DFT results

compound, space group, case, theory, remark, result
Li2Zr2CN2, R-3m, -, DFT-r2SCAN, -, net magnetic moment μ 0.00 μB/atom
BeHg3Te2Cl4, Cm, without spin polarization, r2SCAN+rVV10, -, calculated minimum direct band gap 2.75 eV
Rb2InPaO5, Ima2, -, DFT-r2SCAN, -, ρ 6.08 g cm⁻³; cohesive energy 5.27 eV atom⁻¹
barium iron oxide Ba2Fe2O5, P21, -, a study of an altermagnet's splitting in HSE06 (with r2SCAN's k-mesh correction), from a coarse k-mesh, average altermagnetic spin splitting (HSE06) 0.028 eV